PBE predicts that LiPbF<sub>3</sub> (R3c, #161) has a calculated density of 6.72 g cm⁻³, an energy relative to competing phases of 36 meV atom⁻¹ and a cohesive energy (E<sub>coh</sub>) of 4.17 eV/atom.
r²SCAN gives CsTlAl<sub>2</sub>O<sub>4</sub> (R3, #146) a calculated density of 5.92 g cm⁻³, an energy relative to competing phases of 21 meV atom⁻¹ and a cohesive energy (E<sub>coh</sub>) of 5.19 eV/atom.
When RbMnCl3 (P63/mmc) is measured, the density is 3.107 g/cm³ (hexagonal, hexagonal BaTiO3 type, X-ray density). r2SCAN+rVV10 gives hexagonal RbMnCl3 (P63/mmc) a calculated density of 3.24 g cm⁻³, an energy relative to competing phases of -12 meV atom⁻¹ and a cohesive energy (E<sub>coh</sub>) of 3.63 eV/atom.
r2SCAN+rVV10 predicts that Ba<sub>2</sub>ScAlTe<sub>5</sub> (Cmc2<sub>1</sub>, #36) has a calculated density of 5.29 g cm⁻³, an energy relative to competing phases of 8 meV atom⁻¹ and a cohesive energy (E<sub>coh</sub>) of 4.29 eV/atom.
r²SCAN predicts that K<sub>5</sub>Ni<sub>2</sub>O<sub>6</sub> (C2/m, #12) has a calculated density of 2.73 g cm⁻³, an energy relative to competing phases of 139 meV atom⁻¹ and a cohesive energy (E<sub>coh</sub>) of 3.55 eV/atom.
r²SCAN gives Ti<sub>2</sub>Cu<sub>2</sub>Be<sub>15</sub> (R-3m, #166) a calculated density of 3.41 g cm⁻³, an energy relative to competing phases of 9 meV atom⁻¹, a cohesive energy (E<sub>coh</sub>) of 4.11 eV/atom and a DOS at E<sub>F</sub> of 0.25 per eV per atom.
r2SCAN+U gives MgFeMo<sub>2</sub>O<sub>8</sub> (C2/m, #12) a calculated density of 4.14 g cm⁻³ and an energy relative to competing phases of 12 meV atom⁻¹.
r2SCAN+U predicts that Li<sub>2</sub>CoInO<sub>4</sub> (P4<sub>1</sub>22, #91) has a calculated density of 5.52 g cm⁻³ and an energy relative to competing phases of 58 meV atom⁻¹.
r2SCAN+U predicts that RbPdCrF<sub>6</sub> (Pnma, #62) has a calculated density of 4.35 g cm⁻³ and an energy relative to competing phases of -1 meV atom⁻¹.
r2SCAN+D4 predicts that C5H7S2Cl (Pnma) has a calculated density of 1.60 g cm⁻³ and an energy relative to competing phases of 83 meV atom⁻¹.
r²SCAN predicts that Hf<sub>5</sub>Si<sub>3</sub>C (P6<sub>3</sub>/mcm, #193) has a calculated density of 11.08 g cm⁻³, an energy relative to competing phases of 25 meV atom⁻¹, a cohesive energy (E<sub>coh</sub>) of 6.86 eV/atom and a DOS at E<sub>F</sub> of 0.48 per eV per atom.
r²SCAN gives Mn<sub>2</sub>FeBe<sub>3</sub> (P6<sub>3</sub>/mmc, #194) a calculated density of 5.36 g cm⁻³, a cohesive energy (E<sub>coh</sub>) of 3.84 eV/atom and a DOS at E<sub>F</sub> of 0.425 per eV per atom.
When Ti2Rh (phase not stated) is measured, the density is 6.76 g/cm³. r²SCAN gives Ti<sub>2</sub>Rh (I4/mcm, #140) a calculated density of 6.63 g cm⁻³, an energy relative to competing phases of 166 meV atom⁻¹, a cohesive energy (E<sub>coh</sub>) of 5.44 eV/atom and a DOS at E<sub>F</sub> of 0.61 per eV per atom.
r2SCAN+rVV10 predicts that MgHgBr2 (P-3m1) has a calculated density of 5.51 g cm⁻³, an energy relative to competing phases of 74 meV atom⁻¹ and a cohesive energy (E<sub>coh</sub>) of 2.59 eV/atom.
r²SCAN gives NiIrZnGa (F-43m, #216) a calculated density of 12.46 g cm⁻³, an energy relative to competing phases of 6 meV atom⁻¹, a cohesive energy (E<sub>coh</sub>) of 4.39 eV/atom and a DOS at E<sub>F</sub> of 0.45 per eV per atom.
In the lab, Sc2Te3 (phase not stated) shows a density of 5.29 g/cm³ and a cohesive energy of 4.38 eV per atom (heats of formation). r2SCAN+rVV10 gives Sc<sub>2</sub>Te<sub>3</sub> (Fddd, #70) a calculated density of 5.28 g cm⁻³, an energy relative to competing phases of -50 meV atom⁻¹ and a cohesive energy (E<sub>coh</sub>) of 4.63 eV/atom.
r2SCAN+U predicts that MnScO4 (I41/amd) has a calculated density of 3.94 g cm⁻³ and an energy relative to competing phases of 208 meV atom⁻¹.
r2SCAN+rVV10 gives Han purple (BaCuSi<sub>2</sub>O<sub>6</sub>) (I4/mmm, #139) a calculated density of 4.29 g cm⁻³, an energy relative to competing phases of 6 meV atom⁻¹ and a cohesive energy (E<sub>coh</sub>) of 6.04 eV/atom.
r2SCAN+rVV10 predicts that Cs2PdF4 (P4/mmm) has a calculated density of 4.49 g cm⁻³ and a cohesive energy (E<sub>coh</sub>) of 3.77 eV/atom.
r²SCAN predicts that CsLi3(N3)4 (C2) has a calculated density of 2.17 g cm⁻³, an energy relative to competing phases of 85 meV atom⁻¹ and a cohesive energy (E<sub>coh</sub>) of 4.05 eV/atom.
r²SCAN predicts that V<sub>4</sub>Cr<sub>2</sub>C<sub>3</sub>H<sub>3</sub> (C2/m, #12) has a calculated density of 5.88 g cm⁻³, an energy relative to competing phases of 104 meV atom⁻¹, a cohesive energy (E<sub>coh</sub>) of 4.94 eV/atom and a DOS at E<sub>F</sub> of 0.38 per eV per atom.
r²SCAN gives MgNiPdIn (F-43m) a calculated density of 8.12 g cm⁻³, a cohesive energy (E<sub>coh</sub>) of 3.63 eV/atom and a DOS at E<sub>F</sub> of 0.47 per eV per atom.
When Cu2CoSnS4 (I-42m) is measured, the density is 4.56 g/cm³ (tetragonal, calculated from lattice parameters, X-ray). PBE predicts that stannite-type Cu<sub>2</sub>CoSnS<sub>4</sub> has a calculated density of 4.57 g cm⁻³, an energy relative to competing phases of 60 meV atom⁻¹, a cohesive energy (E<sub>coh</sub>) of 3.76 eV/atom and a DOS at E<sub>F</sub> of 0.13 per eV per atom.
r2SCAN+rVV10 predicts that K2U2O7 (P21/m) has a calculated density of 6.18 g cm⁻³, an energy relative to competing phases of -73 meV atom⁻¹ and a cohesive energy (E<sub>coh</sub>) of 6.16 eV/atom.